Computed values

| compound | system | theory | ZPE correction to E$_{a}$ [eV] | ΔZPE of the reaction to the separated products [eV] |
|---|---|---|---|---|
| (101)-oriented alpha-cristobalite SiO$_{2}$ with a silanol number of 4.9 OH/nm2 (all single silanols) | reaction O-Hf(OiPr)3* → O-HfH(OiPr)2* + Me2C=O (β-hydride elimination; following O-H* + Hf(OiPr)4 → O-Hf(OiPr)3* + iPrOH; the grafted Hf is bonded to one O and one OH of the surface), cell area 1.63 nm² | r2SCAN+rVV10 | -0.17 | -0.22 |